First-principles data

Task: estimate the rev-vdW-DF2 result for Ru(CH3C(O)CHC(CH2)O)(acac)2 adsorbed on Al/Ru-terminated RuAl(110) (acac: acetylacetonate).
Answer: d_min(Ru_ads-Ru_surf) 2.58 Å, minimum adsorbate–surface Ru–Al distance 2.83 Å, minimum adsorbate–surface C–Ru distance 2.21 Å, minimum adsorbate–surface O–Al distance 1.92 Å, minimum adsorbate–surface O–Ru distance 2.05 Å and maximum C-C bond length within the adsorbate 1.52 Å

Q: What does PBEsol on HSE06 geometries give for an O vacancy (charge +2; 2.6 Å into the amorphous Al2O3 from the interface; nearest its centre are O at 1.9 Å, Al at 2.0 Å and O at 2.3 Å) in a stack of a-Al2O3-coated a-SiO2 (remark: atoms' shifts narrowly missed their lab check; one small model of the interface)?
A: The initial-state O 1s core-level shift (CLS) in binding energy due to the defect for a single atom at 3.2 Å from its centre (higher in value of 2 inequivalent sites there) is 1.25 eV, the defect-induced initial-state O 1s core-level shift for one atom 3.3 Å from the defect center is 0.97 eV, the defect-induced initial-state Al 2p binding-energy shift for one atom 3.4 Å from the defect center (lower-valued of 2 site types at that distance) is 0.78 eV, the initial-state Al 2p core-level shift (CLS) in binding energy due to the defect for a single atom at 3.4 Å from its centre (higher in value of 2 inequivalent sites there) is 0.94 eV and the defect-induced initial-state O 1s core-level shift for one atom 3.4 Å from the defect center is 0.65 eV.

Q: What does DFT-HSE06 give for a C_As-v_As pair in zincblende GaAs (charge -1, spin 1/2, about C1 symmetry, nucleus: Ga with 4 As at 2.45 to 2.46 Å, 4.14 Å from the atom with the most spin) (remark: this charge is never the stable one)?
A: The atomic spin population (Voronoi partitioning) is 0.027 electrons, the site-projected net spin of s character (PAW sphere) is 0.009 electrons, the PAW-sphere p spin population of the atom is 0.012 electrons and the integrated d spin density inside the atomic PAW sphere is 0.003 electrons.

Q: What does detailed balance with unit sticking on RPBE//rev-vdW-DF2 give for SiH2F2 on Si/Ti-terminated Ti5Si3(0001) (remark: the same calculation in rev-vdW-DF2 missed its lab check on binding energies; the program warned about an electronic state)?
A: The log10(k_des/s⁻¹) at 200 °C is 1.3, the log10(k_des/s⁻¹) at 300 °C is 4.1 and the log10(k_des/s⁻¹) at 400 °C is 6.0.

Task: estimate the DFT-r2SCAN result for Si_i migration in tetragonal TiTaN2 (I41/amd, tetragonal) (chemically ordered alloy).
Answer: QB(Si, TS) from Bader charge analysis 2.82 e, μ(Si) at the transition state 0 μ_B, transition-state relaxation volume 19.4 Å^3, shortest Si-N interatomic distance at the saddle point 1.69 Å and shortest Si-Ti interatomic distance at the saddle point 2.14 Å

Task: estimate the DD-PBE0 on HSE06 geometries result for a Mg_Ga-v_P pair in zincblende GaP (charge -1, spin 1/2, about Cs symmetry, nucleus: Ga with 4 P at 2.35 to 2.36 Å, 3.95 Å from the atom with the most spin, mean of 2 alike).
Answer: atomic spin population (Voronoi partitioning) 0.025 electrons

Task: estimate the r²SCAN+rVV10 result for Zn-doped m-ZrO2 (P21/c), 3.12 cat% Zn, with 1.56% compensating O vacancies (in-plane cell vectors of the polar phase's (001) plane scaled by +2% biaxial strain, own orientation of lowest energy, one special quasi-random Zr31ZnO63 cell).
Answer: V per cation 35.19 Å^3 and mean in-plane stress (tensile positive) 0.1 GPa

Q: What does DFT-HSE06 give for a-In-Si-Zn-O (In:Si:Zn = 3:1:2) containing an H_i defect (averaged across sites) (remark: a learned potential made the glass; not checked against measurements)?
A: The minimum single-hop proton migration barrier to another O, q = +1 is 0.70 eV.

Task: estimate the DFT-r2SCAN result for an In atom (bonded to 6 O; 2.70 Å from the defect) at an O vacancy holding one H (charge -1; as H on metal; the missing O was bonded to 1 In and 2 Ga; nearest metals Ga at 1.5 Å, In at 1.6 Å, Ga at 2.3 Å, Ga at 3.3 Å and In at 3.4 Å) in amorphous indium gallium oxide with an atomic In:Ga ratio of 1:2 (remark: such values missed their lab check, which had only other elements; a learned potential made the glass; metals trap two of the electrons, and in HSE06 such forms are almost never as stable as charge +1).
Answer: ¹¹⁵In C_Q -203 MHz and electric-field-gradient (EFG) asymmetry η 0.76

Task: estimate the LAK on r²SCAN geometries result for an O atom (bonded to 1 Ga and 2 Zn; 1.49 Å from the defect) at interstitial H (charge -1; as a hydroxyl; nearest metals Zn at 2.5 Å, Zn at 2.6 Å, Zn at 2.6 Å, Ga at 2.7 Å and In at 2.7 Å) in amorphous In-Ga-Zn oxide (In:Ga:Zn = 2:1:3) (remark: such values missed their lab check; a learned potential made the glass; it may ionize in a larger cell; metals trap two of the electrons, and in HSE06 such forms are almost never as stable as charge +1; the sign means little, as η is near 1).
Answer: ¹⁷O quadrupolar coupling constant C_Q -2.98 MHz

Task: estimate the r²SCAN+rVV10 result for the removal of one surface atom as H2O(g) on initially bare tetragonal SrTiO3(001), SrO-ended, after adsorbing 7.4 HBr per nm² (1.21 nm² cell) (remark: not checked against measurements; a rebuilt layer, which a real surface needn't reach; an upper bound).
Answer: removal energy at the easiest site found, with any ligands taken from the surface 1.52 eV

Task: estimate the r²SCAN+rVV10 result for a surface O atom (bonded to 5 La; 3.3 Å below the adsorbate-free surface's top heavy atom) beside the adsorbed product of the step O-H* + AlCl3 → O-AlCl2* + HCl on hydroxylated (0001) surface of hexagonal La2O3 with 10.0 OH groups per nm² (at a coverage of 0.83/nm²) (remark: one of several forms of this termination; the surface is metastable, as it has a lower form; the product may have lower forms).
Answer: length of the shortest oxygen–lanthanum bond 2.44 Å and longest O–La bond length 2.98 Å

Q: What does r²SCAN+rVV10 with HSE06 band edges give for Li on Al's site in Al2SbAs (P-4m2) (an ordered alloy)?
A: The zero-phonon energy for hole capture at a centre of charge -2 is 0.83 eV, the reorganisation energy λ for hole capture by a centre of charge -2 is 0.20 eV and the classical energy barrier for hole capture by multiphonon emission at charge -2 is 0.51 eV.

Q: What does RPBE//rev-vdW-DF2 give for the reaction H2* + Cl* → HCl* + H* on Al/Cu-terminated η2-CuAl(001) (axes b < c < a) (remark: not checked against measurements)?
A: The reaction energy for separately adsorbed reactants and products is 1.40 eV.

Task: estimate the ωB97M-V//ωB97X-D3(BJ) result for the reactant complex of the gas-phase protolysis NiCl2 + HN(CH3)2 → Ni(N(CH3)2)Cl + HCl (triplet state) (remark: not checked against measurements).
Answer: relative enthalpy ΔH at 298 K (isolated reactants taken as zero) -144.0 kJ/mol

Task: estimate the rev-vdW-DF2 result for SiCl on Ru/Si-terminated RuSi(110) (CsCl type) with 14.4 F/nm² precoverage (lateral cell area: 0.97 nm²) (remark: the surface itself rearranges; the layer rearranges into a lower form than its reference; an adsorbed state may be short-lived; the layer has a lower arrangement that the search missed; the search may have missed a lower arrangement of the layer; may include a further rebuilding of the surface; the layer is metastable).
Answer: minimum adsorbate–surface Si–Ru distance 2.36 Å, d_min(Si_ads-Si_surf) 2.41 Å and Si–Cl bond length in the adsorbate 2.04 Å